DFT results

At the DFT (r2SCAN) level, LuTiB4 (space group P6/mmm) shows a heat of formation of -0.93 eV atom⁻¹. At the hybrid DFT (HSE06) level, Ca2FePdO6 (space group P21/c) shows a heat of formation of -1.71 eV atom⁻¹. At the r2SCAN+rVV10 level, magnesium metaborate (space group Pbcn) shows a heat of formation of -2.73 eV atom⁻¹. According to DFT (r2SCAN), VSiO₄ (space group I4₁/amd) has a heat of formation of -2.58 eV atom⁻¹. At the DFT (r2SCAN) level, Mg₂K₂O₃ (space group P2₁/c) shows a heat of formation of -2.18 eV atom⁻¹. At the DFT (r2SCAN) level, Ru₃La₄ (space group I-43d) shows a heat of formation of -0.12 eV atom⁻¹. According to hybrid DFT (HSE06), Zn₄TeSe₂S (space group R3m) has a heat of formation of -0.80 eV atom⁻¹. According to DFT (r2SCAN), Al₂Re₂ThB (space group P4/mmm) has a heat of formation of -0.45 eV atom⁻¹.